{"formula": "NiRhAg4", "sg": "No. 97", "xc": "r2SCAN", "E_form [eV/atom]": 0.29}
{"formula": "SnCdPbS3", "sg": "No. 156", "case": "+1.5% biaxial strain parallel to (0001)", "xc": "HISS", "remark": "without LO-TO splitting", "maximum zone-center phonon frequency (no LO-TO splitting) [1/cm]": 253}
{"formula": "AlZnMg6", "sg": "No. 38", "xc": "HSE06", "near-Fermi-level density of states (DOS, window half-width ≈ 0.2 eV) [states/eV per atom]": 0.298}
{"formula": "MoTiN", "sg": "No. 129", "xc": "SG4", "remark": "without LO-TO splitting", "maximum zone-center phonon frequency (no LO-TO splitting) [1/cm]": 636}